Simulation summary

When Cd₂F₆Pb [I4/mmm] is calculated with PET-MAD-S 1.6 (machine-learned potential), the formation energy from the elements is -2.52 eV per atom.
When CdPb₃S₄ [R3̄m] is calculated with DFT-LDA, the m_h* (harmonic average over directions) is 0.239 mₑ.
We ran PBE+D3(BJ) on ordered AlSeCl₀.₅Br₀.₅ [Pmm2] ((001)-plane biaxial strain: +2.4%) and found that its longest Al–neighbour distance in the first coordination sphere is 2.654 angstrom and its ε_⊥ (normal to the (001) plane) is -1.358 %.
In experiments on LiTaO3 (hexagonal, R3c), the formation enthalpy is -1419.2 kJ/mol (298 K). We ran GGA-PBE on lithium tantalate [P4/mbm] and found that its formation energy from the elements is -2.60 eV per atom.
When PbGe3 [R3m] is calculated with DFT-LDA, the electronic DOS in a window of about ±0.2 eV centered on the Fermi energy is 0.094 states/eV per atom, the Voigt–Reuss–Hill shear modulus is 35.24 GPa, the Hill-averaged Young's modulus is 87.48 GPa, the elastic stiffness c11 is 106.6 GPa, the elastic stiffness c12 is 33.78 GPa and the elastic stiffness c13 is 27.45 GPa.
When Ta4CN [P31m] is calculated with SevenNet-0 (machine-learned potential), the V/N is 13.8 Å^3/atom.
When Ag₂NiSn [P4/nmm] ((110)-plane biaxial strain: +2%) is calculated with GGA-PBEsol, the electronic DOS in a window of about ±0.2 eV centered on the Fermi energy is 0.484 states/eV per atom and the average in-plane stress (tensile positive) is 2.587 GPa.
When AsAuClSb [P3m1] (at p = 4 GPa) is calculated with PBE+D3(BJ), the relative volume change is -6.678 %.
When InN (P63mc) is measured, the density is 6.81 g/cm³ (wurtzite, 300 K) and a = 3.533, c = 5.693 Å (hexagonal). We ran GGA-PBE on wurtzite indium nitride [P6₃mc] and found that its mass per unit volume is 6.647 g/cm^3, its mean NN distance is 2.184 angstrom, its a is 3.583 angstrom, its lattice constant c is 5.791 angstrom and its mean bond length between the In site and its 4 nearest neighbours is 2.187 angstrom.
We ran MACE-MPA-0 (machine-learned potential) on AuCu₃In₂ [P6̄m2] and found that its formation energy from the elements is 0.08 eV per atom.
When ordered Ge₀.₂₅Si₀.₇₅O₂ [C2] is calculated with GGA-PBE, the formation energy from the elements is -2.49 eV per atom.
We ran PBE+D3 on Cs2O [R-3m] (+3% shear strain between [0001] and [1-100]) (remark: doubtful: it relaxed to a cell whose proportions differ from the given one's by over 8%) and found that its m_h* (harmonic average over directions) is 2.041 mₑ, its E_strain is 0.244 meV per atom and its shear component of the stress tensor is 0.083 GPa.
We ran r2SCAN+rVV10 on N₂ReZn [P6₃/mmc] and found that its electronic DOS in a window of about ±0.2 eV centered on the Fermi energy is 0.259 states/eV per atom.
When GaIn₂Te₄Tl [I222] is calculated with GGA-PBEsol, the a is 6.903 angstrom, the unit-cell parameter b is 8.291 angstrom, the lattice constant c is 8.321 angstrom, the mass per unit volume is 7.073 g/cm^3, the mean NN distance is 2.882 angstrom and the shortest bond length from In to its first coordination sphere is 2.809 angstrom.
We ran PET-OMat-S (machine-learned potential) on HfN₃TiZr [C2/m] and found that its formation energy from the elements is -1.71 eV per atom.
We ran DFT-LDA on a sheet of TlI (+2% biaxial strain in its plane) (remark: without LO-TO splitting) and found that its highest optical phonon frequency at Γ is 97 cm-1.